NbTlOBr4 in C2 / hybrid DFT (HSE06) / computed least direct gap 2.04 eV
BaIO6N in Cm / r²SCAN+rVV10 / volume 16 Å³/atom
Rb2MgTiO4 in Cc / DFT (r2SCAN) / computed band gap 4.6 eV
ZrNF in R-3m / r²SCAN+rVV10 / volume 12 Å³/atom
SnCdLa2O6 in P21/c, carriers: holes / HSE06 with spin-orbit coupling where it matters, averaged at 300 K / mean hole mass in HSE06 1.30 mₑ
HfZrSe4S2 in Pm / hybrid DFT (HSE06) / computed least direct gap 1.32 eV
LiHgSbS3 in Cc / r²SCAN+rVV10 / net magnetic moment 0.0 μB/atom
LiSbP2O7 in P21 / DFT (r2SCAN) / formation energy -2.2 eV/atom